compound & space group & case & method & remark & result \\
\hline
Co₃Pd₂Ge₂Si₃ & Cmmm & - & r2SCAN & - & mean density of states in a window of roughly ±0.2 eV centred on EF 0.497 states/eV per atom \\
C15 ScAl2 & Fd-3m & - & PBEsol & - & mean density of states in a window of roughly ±0.2 eV centred on EF 0.616 states/eV per atom \\
ordered Ta₀.₂₅Nb₀.₇₅P & P3m1 & - & PBE & doubtful & mean density of states in a window of roughly ±0.2 eV centred on EF 0.401 states/eV per atom \\
In₂NS & R-3m & - & PBE & - & mean density of states in a window of roughly ±0.2 eV centred on EF 0.247 states/eV per atom; average vF 9.183 10⁵ m/s \\
orthorhombic NiGe & Pnma & +3% shear strain between [100] and [010] & PBE & - & mean density of states in a window of roughly ±0.2 eV centred on EF 0.328 states/eV per atom; energy difference ΔE with respect to the unstrained lattice 4.013 meV/atom; shear stress σs 3.116 GPa \\
CdCrSeTe & R3m & - & PBE & - & mean density of states in a window of roughly ±0.2 eV centred on EF 0.491 states/eV per atom; average vF 3.130 10⁵ m/s; spin polarization around the Fermi energy 100 %; largest local magnetic moment (spin contribution) 3.824 μB \\
Zr2TiN3 & P-3m1 & - & PBE & - & mean density of states in a window of roughly ±0.2 eV centred on EF 0.343 states/eV per atom \\
Ag₆ZnSn & Pmm2 & under 2.5 GPa & PBE+D3 & - & mean density of states in a window of roughly ±0.2 eV centred on EF 0.324 states/eV per atom \\
Ag₃CuCo₂Sn₂ & Amm2 & [100] axis strained uniaxially by -1.5% & PBEsol & - & mean density of states in a window of roughly ±0.2 eV centred on EF 0.799 states/eV per atom; spin polarization around the Fermi energy -49.18 %; largest local magnetic moment (spin contribution) 1.178 μB; energy difference ΔE with respect to the unstrained lattice 1.689 meV/atom; uniaxial tensile stress (negative in compression) -1.975 GPa \\
CuSn₃O₄ & P4mm & (100) in-plane biaxial strain of +4.5% & LDA & - & mean density of states in a window of roughly ±0.2 eV centred on EF 0.229 states/eV per atom; average in-plane stress (tensile positive) 2.935 GPa \\
ordered W₀.₅Mo₀.₅Co & Cmmm & - & SCAN & - & mean density of states in a window of roughly ±0.2 eV centred on EF 0.494 states/eV per atom; average vF 5.788 10⁵ m/s \\
AgGaOTe & R3m & at 8 GPa & PBEsol & - & mean density of states in a window of roughly ±0.2 eV centred on EF 0.360 states/eV per atom \\
Zr₂CN & P4/mmm & (001) in-plane biaxial strain of +2.4% & r2SCAN & - & mean density of states in a window of roughly ±0.2 eV centred on EF 0.246 states/eV per atom; average vF 8.312 10⁵ m/s \\
NiCu & Cmmm & under 3 GPa & PBE & doubtful & mean density of states in a window of roughly ±0.2 eV centred on EF 0.892 states/eV per atom \\
Si₂CGe & R3m & - & PBE & - & mean density of states in a window of roughly ±0.2 eV centred on EF 0.091 states/eV per atom \\
A15 Mo₃Ga & - & - & LDA & - & mean density of states in a window of roughly ±0.2 eV centred on EF 0.435 states/eV per atom \\